DFT results

[PBEsol ΔSCF on r2SCAN+rVV10 geometries] amorphous SiO2 surface with OH at an areal density of 4.1 nm⁻², C atom (in a molecule with no bond to the surface; bonded to 2 H, N and C) of intact adsorbed BuNH2, θ = 0.69 nm⁻² (remark: its lab check passed, but had no case like this; one small patch, and a learned potential made the glass; the surface is metastable, as it has a lower form): core-level C 1s binding energy (from the vacuum level of the adsorbate-free surface, calibrated to one measured line) = 291.34 eV